First-principles data

Formula & Space group & System & Theory & Remark & Calculated electronic band gap [eV] \\
\hline
monoclinic Cu₂ZnSiSSe₃ & Cm & (010) surface plane, 11.5 Å thick film & HSEsol & - & 2.15 \\
tetragonal Rb₂WClI₅ & I4mm & - & HSE & doubtful & 0.41 \\